* Cu3 La1 (Immm): r²SCAN+rVV10 shear modulus 26 GPa, Young's modulus 72 GPa
* Si2Te (Cmcm): r²SCAN+D4 shear modulus 21 GPa, Young's modulus 52 GPa
* Cu1 Na1 Se1 (P4/nmm): r2SCAN shear modulus 23 GPa, Young's modulus 60 GPa
* Al18 As1 N17 (I-42d): r2SCAN shear modulus 120 GPa, Young's modulus 299 GPa